TASK run on regular Si-Si bond + F near the SiO2/Si(001) interface (model 3), 1.6 Å into the Si from interface 1 (remark: one site in one model; shallow levels aren't counted; the passivant doesn't stay bonded at the defect; the defect moves or rebonds away from this site) finished: stable charge with the Fermi level at the VBM of Si = 0.00 e, stable charge with the Fermi level at the CBM of Si = -1 e